Calculations on Ca₂Cl₂O₂Zn [I4/mmm, tetragonal] with MACE-MPA-0 (machine-learned potential) yield a bulk elastic modulus of 64 GPa.